When a H–F defect pair (H_{i}–F_{O}) in quartz (SiO2) [P3221, No. 154] (charge 0, atom: O with 2 Si at 1.59 to 1.60 Å, 2.4 Å from the defect) is calculated with PBEsol ΔSCF on r²SCAN geometries (remark: such values missed their lab check), the O 1s core-level shift relative to the perfect crystal is -0.21 eV. We ran rev-vdW-DF2 on Cl transfer from adsorbed SiH2Cl to the Mo/Si-terminated tetragonal MoSi2(110) surface to give SiH2* and Cl* (remark: this method missed its lab check) and found that its energy barrier for the surface reaction from the adsorbed initial state is 0.07 eV. We ran r²SCAN with semicore states on an O atom (bonded to 2 In and 2 Ga at 2.00 to 2.25 Å) in amorphous phase of In-Ga-Zn-O with 1:2:1 cation stoichiometry (pristine, quenched model 2) (remark: such values missed their lab check; a learned potential made the glass) and found that its ¹⁷O quadrupole coupling constant (C_Q) is 3.27 MHz. When the reaction O-H* + TiCl4 → O-TiCl3* + HCl (first ligand exchange) on amorphous InGaZnO4 with 6.9 OH groups per square nanometer (lateral cell area of 1.16 nm²) is calculated with r²SCAN+rVV10 (remark: not checked against measurements; one patch of a glass that a learned potential made), the energy of reaction from isolated reactants to isolated products, at the best site identified is -1.23 eV. When a Zn atom (bonded to 4 O; 3.34 Å from the defect) at an O vacancy holding two H (charge 0; as two H on metals; the missing O was bonded to 1 In, 1 Ga and 2 Zn; nearest metals In at 1.9 Å, Zn at 2.4 Å, Zn at 2.4 Å, Ga at 2.7 Å and Zn at 3.4 Å) in amorphous phase of In-Ga-Zn-O with 1:1:2 cation stoichiometry is calculated with LAK on r²SCAN geometries (remark: such values missed their lab check; a learned potential made the glass; includes a lasting rearrangement of the glass), the ⁶⁷Zn quadrupole coupling C_Q (eQV_zz/h) is -20.5 MHz. We ran PBEsol + Boltzmann transport on Ru/Mo(110) (bcc) with one Ru adatom per cell (cell cross-section parallel to the surface: 112 Å²) (remark: the same calculation in r2SCAN missed its lab check) and found that its diffusivity of surface scattering, 1 - p (0 if perfectly specular) is 0.399, its direction-averaged (ρ − ρ_bulk)·d per surface of a thick film is 4.09 μΩ cm nm, its thickness-normalized surface resistivity contribution, Δρ·t per surface, thick film, [001] current direction is 4.68 μΩ cm nm, its thickness-normalized surface resistivity contribution, Δρ·t per surface, thick film, [1-10] current direction is 3.50 μΩ cm nm, its effective diffuse-scattering area per defect is 32.7 Å² and its surface-defect resistivity increase times thickness, referred to the clean surface, per 1 nm⁻² of defects is 3.35 μΩ cm nm. When a Zn atom (neighbours O at 2.05, 2.11, 2.13, 2.13 and 2.15 Å; nearest metal In at 2.92 Å; 2.95 Å from the defect) at interstitial H (charge +1; as a hydroxyl; nearest metals Zn at 2.7 Å, In at 2.7 Å, In at 2.9 Å, Zn at 3.0 Å and In at 3.2 Å) in a-InZnO (In:Zn = 2:1) is calculated with r²SCAN ΔSCF (remark: not checked against measurements; a learned potential made the glass; without the cell's charged background, about 0.2 eV higher per unit of positive charge), the ΔEB(Zn 2p) with respect to the pristine-film Zn average is 0.17 eV. We ran HSE06 hybrid DFT on interstitial Ru (Ru_{i}) in cubic InP [F-43m, No. 216] and found that its r_min(Ru–P), charge state q = +2 is 2.45 Å, its r_min(Ru–P), charge state q = +1 is 2.33 Å and its r_min(Ru–P), charge state q = 0 is 2.37 Å. We ran HSE06 on r²SCAN geometries on an O atom (bonded to 2 Ga and 1 Zn; 2.58 Å from the defect) at an O vacancy holding one H (charge +1; as H on metal; the missing O was bonded to 2 In and 1 Ga; nearest metals Ga at 1.6 Å, In at 2.2 Å, In at 2.6 Å, In at 3.2 Å and In at 3.6 Å) in amorphous phase of In-Ga-Zn-O with 3:1:1 cation stoichiometry (remark: such values missed their lab check; a learned potential made the glass) and found that its ¹⁷O quadrupole coupling constant (C_Q) is -4.44 MHz. We ran r²SCAN+rVV10 on an unsupported (211) nanosheet comprising 3 cationic layers of antipolar Pbca-ZrO2 (indices defined for lattice constants 10.1, 5.3, 5.1 Å, nothing adsorbed) (remark: this method missed its lab check) and found that its percent change in the distance between cation planes 1 and 2 with respect to the bulk (counting inward from each surface and averaging the two) is 0.4 %. When an O atom (bonded to 2 In, 1 Ga and 1 Zn; 3.60 Å from the defect) at an O vacancy (charge 0; the missing O was bonded to 3 In and 1 Zn; nearest metals Zn at 1.8 Å, In at 1.9 Å, In at 2.1 Å, In at 2.2 Å and In at 3.6 Å) in amorphous phase of In-Ga-Zn-O with 2:1:1 cation stoichiometry is calculated with r2SCAN meta-GGA (remark: such values missed their lab check; a learned potential made the glass; includes a lasting rearrangement of the glass), the ¹⁷O quadrupole coupling constant (C_Q) is 1.43 MHz and the quadrupolar asymmetry is 0.39. We ran r2SCAN meta-GGA on PtSi(001)-Si (MnP prototype), flat clean surface (termination whose next layer down is (Si) at a depth of 0.98 Å, minimal surface unit cell) (remark: not checked against measurements) and found that its interband reflection probability of electrons is 0.11.